Calculated properties

Ru4Be3Si (space group No. 123) by r²SCAN -> net spin moment 0.00 μB/atom
Pmc2_1 InGaN2 (010) [wurtzite (10-10)]/Pna2_1 CdP2 (100) by r2SCAN+rVV10 -> interface separation energy 1.50 J m-2, shortest nearest-neighbor distance across the interface 2.22 angstrom, interfacial dipole shift 0.0824 eV